When a (100)-oriented surface of Ge1 Li2 O3 in Cmc2₁ (4.8 Å slab) is calculated with PBE+D3(BJ), the ionization energy is 5.85 eV. We ran PBEsol on a (110)-oriented surface of chalcopyrite CuGaSe₂ (4.0 Å slab) and found that its electron affinity χ is 3.69 eV. Measurements on CuGaSe2 (I-42d) find an electron affinity of 4 eV.